DFT results

When the reaction Zr(NMe2)4 → C8H23N4Zr* + H* (by C-H scission; Zr(NMe2)4 = tetrakis(dimethylamido)zirconium) at a full inhibitor layer of butanethiol (bound by BuSH → C4H9S* + ½ H2; 6.1 per nm²), less one molecule per cell, on clean (111) facet of Cu (cell footprint 1.48 nm², gas pressure set to 10 Pa) is calculated with transition-state theory on r²SCAN+rVV10 (remark: not checked against measurements; a product has no bond to the surface, and might desorb; with estimated vibrations), the log10 of the reverse rate constant in s⁻¹ (250 °C) is -2.4.
We ran transition-state theory on rev-vdW-DF2//r²SCAN+rVV10 on the reaction O-H* + Hf(MeCp)2Me(OMe) → O-Hf(MeCp)2(OMe)* + CH4 (Hf(MeCp)2Me(OMe) = methoxo(methyl)bis(methylcyclopentadienyl)hafnium) at a full inhibitor layer of butylphosphonic acid (bound by BuPO3H2 + OH* → PC4H10O3* + H2O; 3.3 per nm²), less one molecule per cell, on amorphous HfO2 surface bearing 6.7 OH groups per nm² (cell footprint 1.19 nm², gas pressure set to 10 Pa) (remark: not checked against measurements; a product has no bond to the surface, and might desorb; a surface atom is drawn up, over an unknown barrier; an unconfirmed saddle; one patch of a glass that a learned potential made; with estimated vibrations) and found that its log10 of the reverse rate constant in s⁻¹ (250 °C) is 1.4.
We ran transition-state theory on optB88-vdW//r²SCAN+rVV10 on the reaction Mo(NtBu)2(NMe2)2 → Mo(NtBu)2(NMe2)* + NMe2* (Mo(NtBu)2(NMe2)2 = bis(tert-butylimido)bis(dimethylamido)molybdenum) at a full inhibitor layer of bis(dimethylamino)dimethylsilane (bound by SiMe2(NMe2)2 → SiC4H12N* + C2H6N*; 1.1 per nm²) on clean (100) surface of TiN (cell footprint 1.78 nm², gas pressure set to 10 Pa) (remark: not checked against measurements; a product has no bond to the surface, and might desorb; with estimated vibrations) and found that its log10 of the reverse rate constant in s⁻¹ (250 °C) is 5.3.
When the reaction Hf(NEtMe)4 → C12H31HfN4* + H* (by C-H scission; Hf(NEtMe)4 = tetrakis(ethylmethylamido)hafnium) at a full inhibitor layer of (dimethylamino)trimethylsilane (bound by SiMe3(NMe2) → SiC5H14N* + ½ H2; 2.0 per nm²) on clean (110) facet of W (cell footprint 1.48 nm², gas pressure set to 10 Pa) is calculated with transition-state theory on optB88-vdW//r²SCAN+rVV10 (remark: not checked against measurements; the inhibitors move aside, over an unknown barrier; with estimated vibrations), the log10 of the reverse rate constant in s⁻¹ (250 °C) is 2.9 and the log10 of the reaction probability per collision (250 °C) is -13.7.